Simulation summary

According to RPBE, the (111) surface of ThUAl6 [Fm-3m] has an E_ads(H) from RPBE of -0.37 eV.

At the RPBE level, tetragonal NpPd₂Si₂(101) [I4/mmm] shows an E_ads(H) from RPBE of -0.43 eV, a CO adsorption energy (RPBE) of -1.42 eV and an energy of adsorption of H minus that of CO using the Hammer–Hansen–Nørskov revised PBE (RPBE) functional of 0.99 eV.

According to RPBE, tetragonal As₃SbU₂(001) [P4̄m2] has an E_ads(H) from RPBE of 0.26 eV, a CO adsorption energy (RPBE) of -0.54 eV and an energy of adsorption of H minus that of CO using the Hammer–Hansen–Nørskov revised PBE (RPBE) functional of 0.80 eV.

At the RPBE level, tetragonal Pd₂Th(001) [I4/mmm] shows an E_ads(H) from RPBE of -0.35 eV, a CO adsorption energy (RPBE) of -0.56 eV and an energy of adsorption of H minus that of CO using the Hammer–Hansen–Nørskov revised PBE (RPBE) functional of 0.21 eV.

At the RPBE level, orthorhombic In₂Ir(011) [Fddd] shows an E_ads(H) from RPBE of -0.51 eV, a CO adsorption energy (RPBE) of -1.72 eV and an energy of adsorption of H minus that of CO using the Hammer–Hansen–Nørskov revised PBE (RPBE) functional of 1.22 eV.

At the RPBE level, monoclinic Hf₂Te(001) [C2/m] shows an E_ads(H) from RPBE of -0.55 eV.

At the RPBE level, orthorhombic CrFeP₂(011) [Pmn2₁] shows an E_ads(H) from RPBE of -0.28 eV.

At the RPBE level, the (101) surface of LaPtGa [Pnma] shows an E_ads(H) from RPBE of -0.35 eV.

According to RPBE, monoclinic Mo₃S₆Ta(101̄) [Pm] has an E_ads(H) from RPBE of 0.29 eV, an E_ads(S) from RPBE of 0.43 eV and a RPBE adsorption energy of H relative to that of S of -0.14 eV.

At the RPBE level, tetragonal AsZr₂(112) [I4/mmm] shows an E_ads(H) from RPBE of -0.98 eV.

At the RPBE level, the (10-10) surface of Cu2Cd Laves phase [P63/mmc] (remark: relaxed again to a volume 9% larger than its try's) shows an E_ads(H) from RPBE of -0.05 eV, a CH₃ adsorption energy (RPBE) of 1.01 eV and an energy of adsorption of H minus that of CH₃ using the Hammer–Hansen–Nørskov revised PBE (RPBE) functional of -1.06 eV.

According to RPBE, the (001) surface of NdNi2GeSi [I4mm] has an E_ads(H) from RPBE of -0.05 eV, an E_ads(N) from RPBE of -0.81 eV and a RPBE adsorption energy of H relative to that of N of 0.76 eV.

At the RPBE level, tetragonal Mg₂Ni₂Ti(001) [I4mm] shows an E_ads(H) from RPBE of -0.09 eV, a CO adsorption energy (RPBE) of -0.54 eV and an energy of adsorption of H minus that of CO using the Hammer–Hansen–Nørskov revised PBE (RPBE) functional of 0.45 eV.

According to RPBE, orthorhombic CoSi₂Sm(110) [Cmcm] has an E_ads(H) from RPBE of -0.29 eV, an E_ads(N) from RPBE of -0.63 eV and a RPBE adsorption energy of H relative to that of N of 0.34 eV.

At the RPBE level, orthorhombic As₄PaU(001) [Pmma] shows an E_ads(H) from RPBE of 0.32 eV, a CO adsorption energy (RPBE) of -0.46 eV and an energy of adsorption of H minus that of CO using the Hammer–Hansen–Nørskov revised PBE (RPBE) functional of 0.79 eV.

According to RPBE, orthorhombic GeSbTi(101) [Pnma] has an E_ads(H) from RPBE of -0.20 eV, a CH₃ adsorption energy (RPBE) of 0.72 eV and an energy of adsorption of H minus that of CH₃ using the Hammer–Hansen–Nørskov revised PBE (RPBE) functional of -0.92 eV.

At the RPBE level, tetragonal MgN₂Nb(001) [I4₁/amd] shows an E_ads(H) from RPBE of 0.12 eV.

At the RPBE level, tetragonal Co₄FeGe₂Mn(100) [P4/mmm] shows an E_ads(H) from RPBE of -0.68 eV, an E_ads(N) from RPBE of -0.67 eV and a RPBE adsorption energy of H relative to that of N of -0.02 eV.

At the RPBE level, hexagonal Bi₃Ni₂Pd₂Sb(112̄0) [P6̄m2] shows an E_ads(H) from RPBE of -0.15 eV, an E_ads(O) from RPBE of 0.83 eV and a RPBE adsorption energy of H relative to that of O of -0.99 eV.

According to RPBE, orthorhombic Ge₂InLa₂Pt₂Sn(105) [Immm] has an E_ads(H) from RPBE of -0.02 eV, a CH₃ adsorption energy (RPBE) of 0.73 eV and an energy of adsorption of H minus that of CH₃ using the Hammer–Hansen–Nørskov revised PBE (RPBE) functional of -0.75 eV.

At the RPBE level, the (001) surface of CaNi2Ge2 [I4/mmm] shows an E_ads(H) from RPBE of -0.06 eV, an E_ads(N) from RPBE of 0.17 eV and a RPBE adsorption energy of H relative to that of N of -0.22 eV.

According to RPBE, orthorhombic AlCuMg(101) [Imma] has an E_ads(H) from RPBE of 0.08 eV, a CH₃ adsorption energy (RPBE) of 0.72 eV and an energy of adsorption of H minus that of CH₃ using the Hammer–Hansen–Nørskov revised PBE (RPBE) functional of -0.64 eV.

At the RPBE level, orthorhombic CoNdSi₂(110) [Cmcm] shows an E_ads(H) from RPBE of -0.27 eV, an E_ads(N) from RPBE of -0.50 eV and a RPBE adsorption energy of H relative to that of N of 0.23 eV.

At the RPBE level, orthorhombic RhSbTm(101) [Pnma] shows an E_ads(H) from RPBE of -0.41 eV, a CH₃ adsorption energy (RPBE) of 0.62 eV and an energy of adsorption of H minus that of CH₃ using the Hammer–Hansen–Nørskov revised PBE (RPBE) functional of -1.03 eV.